Crystal & Symmetry & Case & Functional & Remark & Result \\
\hline
Na$_{2}$CdSiO$_{4}$ & Pc & neutral oxygen vacancy & r2SCAN with the RPA's correction & - & energy of a vacancy of O with the RPA's correction 5.02 eV \\
Mn6FeZnN2 & P4/mmm & - & DFT-r2SCAN & the magnetic order is undecided & largest atomic moment 3.91 μB; magnetisation 0.00 T; size of the spin polarisation at Fermi level 0.00 %; lead of parallel spins over the best other order -64 meV per magnetic atom \\
spiroffite (Mn$_{2}$Te$_{3}$O$_{8}$) & - & - & DFT-HSE06 & - & computed least direct gap 3.98 eV; density 4.95 g/cm³; energy above competing phases -22 meV/atom \\
Nb$_{2}$OF$_{5}$ & I4/mmm & - & DFT-r2SCAN & - & volume 16.9 Å³/atom \\
ordered Sb$_{2}$Te$_{1.5}$Se$_{1.5}$ & Cm & zirconium substituting for antimony & a hydrogen-like model (on r2SCAN+rVV10's band mass) & a hydrogen-like estimate & defect's donor level by HSE06, below the conduction-band bottom 0.00 eV; defect's deepest level by HSE06, from the nearer band edge 0.00 eV \\
PmBi2 & Pnma & (210) surface & DFT-r2SCAN & - & surface energy 0.43 J/m2 \\
LiMg$_{6}$ScO$_{8}$ & P4/mmm & (201) surface plane & DFT-r2SCAN & - & surface energy 1.45 J/m2 \\
YbAu$_{2}$In & Fm$\bar{3}$m & (110) surface plane & DFT-PBEsol & - & surface energy 0.92 J/m2 \\